{"compound": "Ga2B2N3P", "space_group": "Pmm2, No. 25", "system": "under an applied pressure of 6 GPa", "method": "PBE+D3(BJ)", "atomic volume [Å3/atom]": 10.3}
{"compound": "Ag2TaNbO6", "space_group": "Fm-3m, No. 225", "method": "GGA-PBEsol", "minimum optical phonon frequency ω_min at the Γ point (imaginary modes negative) [cm⁻¹]": -155.1}
{"compound": "EuTl3Sb2As", "space_group": "P63/mmc, No. 194", "method": "PBE+U", "lattice parameter a [Å]": 4.902, "c lattice constant [Å]": 23.68}
{"compound": "W2S3Se", "system": "sheet, +3% uniaxial strain along a shortest lattice vector, other dimensions held", "method": "GFN1-xTB (tight binding)", "reciprocal of the direction-averaged inverse hole effective mass [m₀]": 1.100, "E_strained − E_unstrained [meV/atom]": 8.918, "in-plane uniaxial stress (+ tensile, − compressive) [N/m]": 3.041}